DFT results

| Formula | System | Method | Shortest H-C bond length between adsorbate and surface [angstrom] |
|---|---|---|---|
| atomic H adsorbed on bare TiC(100) | coverage 0.82 per nm² | r2SCAN+rVV10 | 1.12 |